Computed values

crystal  symmetry  theory  remark  product ρλ of resistivity and mean free path (constant mean free path, along a) [×10⁻¹⁶ Ω m²]  product ρλ of resistivity and mean free path (constant mean free path, along c) [×10⁻¹⁶ Ω m²]  product ρλ of resistivity and mean free path (constant mean free path, averaged over directions) [×10⁻¹⁶ Ω m²]
Cu₂LaSi₂  #139  r²SCAN+SOC  not checked against measurements  16.3  13.4  15.2
alpha-tungsten monoboride  -  RPBE  not checked against measurements  9.42  14.4  10.6